Simulation summary

We ran r²SCAN on Nb8Mo6FeNi (space group Fmmm, No. 69) (remark: doubtful: it includes the strain energy of another functional's geometry) and found that its energy relative to the composition-weighted average of Nb4Mo3Fe and Nb4Mo3Ni in their Pmmm forms is 12.69 meV/atom.